First-principles data

| Formula | Symmetry | Case | Method | Remark | Result |
|---|---|---|---|---|---|
| diamond cubic silicon | Fd-3m | oxygen–nitrogen complex (O_i–N_Si), charge +1, atom: O with 2 Si at 1.61 to 1.65 Å, part of the defect | HSE06 ΔSCF on r²SCAN geometries | such values missed their lab check; one k-point can split like atoms by about 0.3 eV | O 1s XPS chemical shift vs. interstitial O (q = 0) 0.69 eV |
| F-terminated m-HfO2(-111) (18.3 F nm⁻²) | - | O atom (bonded to Ru, and to Hf of the surface) of intact adsorbed RuO4, coverage = 0.76/nm2 | r²SCAN ΔSCF on r²SCAN+rVV10 geometries | not checked against measurements; the surface is metastable, as it has a lower form; a bond of the surface opens; less sure, as electrons probably drifted into a level that the hole pulls down | O 1s core-level shift (CLS) from the line of O bound to Ru in gas-phase RuO4 -0.22 eV; final-state effect on the O 1s core-electron binding energy shift from O bonded to Ru in gaseous RuO4 -1.23 eV |
| Ge(111) with an overlayer of GeO2 | - | O atom (bonded to 2 Ge at 1.73 to 1.74 Å with an angle of 142°; 5.7 Å into the amorphous GeO2 from the interface) in a stack | r²SCAN ΔSCF on HSE06 geometries | atoms' shifts narrowly missed their lab check; one small model of the interface | O 1s chemical shift from the average binding energy in the bulk-like region of the amorphous GeO2 -0.02 eV |
| a-SiO2 with OH coverage of 4.1 nm⁻² | - | O atom (in a molecule with no bond to the surface; bonded to C and Si; accepting an H bond from O; one of 2 alike) of intact adsorbed Si(nPr)(OMe)3, coverage = 0.69/nm2 | PBEsol ΔSCF on r²SCAN+rVV10 geometries | not checked against measurements; one small patch, and a learned potential made the glass; the surface is metastable, as it has a lower form | core-level O 1s binding-energy shift (relative to O bonded to C and Si in gaseous Si(nPr)(OMe)3) 0.32 eV |
| amorphous indium gallium zinc oxide with an atomic ratio of In:Ga:Zn = 2:1:3 | - | O atom (neighbours Zn at 1.94 Å (which has 4 O), In at 2.04 Å (5 O), In at 2.05 Å (5 O); 3.08 Å from the defect) at an O vacancy (charge 0; the missing O was bonded to 2 In and 1 Zn; nearest metals Zn at 1.7 Å, In at 1.9 Å, In at 2.1 Å, In at 3.3 Å and Zn at 3.5 Å) | HSE06 ΔSCF on r²SCAN geometries | not checked against measurements; a learned potential made the glass; it may ionize in a larger cell | XPS chemical shift ΔEb of the O 1s level relative to its mean in the defect-free film -1.14 eV |
| c-indium oxide | - | yttrium-for-indium substitution (Y_In), charge 0, on the In site with 6 O at 2.13 to 2.23 Å, atom: O with 3 In at 2.16 to 2.24 Å and 1 Y at 2.20 Å, 2.2 Å from the defect | PBEsol ΔSCF on r²SCAN geometries | such values missed their lab check | O 1s core-level binding energy shift from the defect-free crystal -0.09 eV |
| amorphous-phase InGaZnO4 | - | O atom (neighbours Ga at 1.97 Å (which has 4 O), Zn at 2.03 Å (5 O), In at 2.09 Å (5 O), In at 2.33 Å (4 O); 2.39 Å from the defect) at an O vacancy (charge 0; the missing O was bonded to 1 In, 2 Ga and 1 Zn; nearest metals In at 1.6 Å, Zn at 2.0 Å, Ga at 2.3 Å, Ga at 2.5 Å and Ga at 2.8 Å) | LAK ΔSCF on r²SCAN geometries | not checked against measurements; a learned potential made the glass | XPS chemical shift ΔEb of the O 1s level relative to its mean in the defect-free film -0.18 eV |
| hydroxylated α-Al2O3(0001), with 15.3 bridging OH per nm² | - | O atom (in a molecule with no bond to the surface; bonded to C; accepting 2 H bonds from O) of intact adsorbed HCOOH, coverage 0.73 per nm² | PBEsol ΔSCF on r²SCAN+rVV10 geometries | not checked against measurements | O 1s core-level shift (CLS) from the line of O bound to C in gas-phase HCOOH -1.98 eV |
| junction of amorphous HfO2 and amorphous SiO2 between TiN(001) slabs with its oxygen content raised by 1.7 atoms per square nanometer | - | O atom (bonded to 1 Si at 1.62 Å and 1 Ti at 1.84 Å with an angle of 133°; 2.0 Å into the amorphous SiO2 from the electrode's outer plane) in a stack | PBEsol ΔSCF on r²SCAN geometries | atoms' shifts narrowly missed their lab check; one small model of the interface; the shift's zero is unsure by a few tenths of an eV; includes this model's interface dipole | core-level shift (CLS) of O 1s from its mean binding energy in amorphous HfO2 between 3 and 5.5 Å from the metal -0.98 eV; O 1s binding energy shift due to initial-state effects, relative to the mean over O atoms in the amorphous HfO2 lying 3 to 5.5 Å from the metal -0.95 eV; electronic relaxation contribution to the O 1s BE shift vs. the average over oxygen atoms 3 to 5.5 Å from the metal in amorphous HfO2 -0.03 eV |
| monoclinic HfO2(001) on amorphous SiO2 | - | O atom (bonded to 3 Hf at 2.04 to 2.14 Å; 6.0 Å into the monoclinic HfO2 from the interface) in a stack | HSE06 ΔSCF | atoms' shifts narrowly missed their lab check; one small model of the interface | ΔEB(O 1s) relative to the average inside monoclinic HfO2 -0.22 eV |
| zinc-blende gallium arsenide | - | oxygen at an interstitial site (O_i), charge 0, atom: O with 1 As at 1.76 Å and 1 Ga at 1.83 Å, part of the defect | HSE06 ΔSCF on r²SCAN geometries | such values missed their lab check; one k-point can split like atoms by about 0.3 eV | O 1s binding energy minus that of oxygen substituting for arsenic in charge state +1 -1.08 eV |
| 2H-tungsten diselenide | - | vacancy–oxygen complex (V_W–O_Se), 2H polytype, at the measured lattice, charge -2, atom: O with 2 W at 1.95 to 1.97 Å, part of the defect | HSE06 ΔSCF on r²SCAN geometries | such values missed their lab check; the ground state's spin is unsure | O 1s binding energy minus that of oxygen substituting for selenium in charge state 0 -1.81 eV |
| HfO2/SiO2 on Si(001) (model 2) | - | mean line of the regular O atoms inside the amorphous SiO2 on the channel's lower face in a stack | r²SCAN ΔSCF on HSE06 geometries | one small model of the interface; includes this model's interface dipole | O 1s core-electron binding-energy shift ΔEb against the interior average of the amorphous SiO2 on the top face of the channel -0.38 eV |
| amorphous indium gallium zinc oxide with an atomic ratio of In:Ga:Zn = 2:1:1 | - | O atom (of a hydroxyl; neighbours Zn at 2.01 Å (which has 4 O), In at 2.22 Å (6 O), In at 2.37 Å (7 O); H at 0.967 Å; 0.97 Å from the defect) at interstitial H (charge +1; as a hydroxyl; nearest metals Zn at 2.3 Å, In at 2.6 Å, In at 2.7 Å, In at 2.9 Å and In at 2.9 Å) | HSE06 ΔSCF on r²SCAN geometries | a learned potential made the glass; without the cell's charged background, about 0.2 eV higher per unit of positive charge | XPS chemical shift ΔEb of the O 1s level relative to its mean in the defect-free film 1.78 eV |
| Al2O3 on In0.5Ga0.5As(001) (cation-term.) | - | O atom (bonded to 3 Al at 1.80 to 2.04 Å and 1 In at 2.15 Å; 4.6 Å from the defect's centre; 1.4 Å into the amorphous Al2O3 from the interface) at an O vacancy (charge +2; 4.5 Å into the amorphous Al2O3 from the interface) in a stack | r²SCAN ΔSCF on HSE06 geometries | atoms' shifts narrowly missed their lab check; one small model of the interface; the alloy is an ordered stand-in | O 1s core-level shift with respect to the mean binding energy in the interior of a-Al2O3 without the defect 0.73 eV |
| amorphous ZrO2 on amorphous SiO2 | - | O atom (bonded to 3 Zr at 2.04 to 2.13 Å; 5.3 Å into the amorphous ZrO2 from the interface) in a stack | PBEsol ΔSCF on HSE06 geometries | atoms' shifts narrowly missed their lab check; one small model of the interface | O 1s chemical shift from the average binding energy in the bulk-like region of the amorphous ZrO2 0.24 eV; initial-state contribution to the O 1s core-level shift relative to the mean line inside the amorphous ZrO2 0.20 eV; total minus initial-state O 1s core-level shift (both relative to the mean line inside the amorphous ZrO2) 0.04 eV |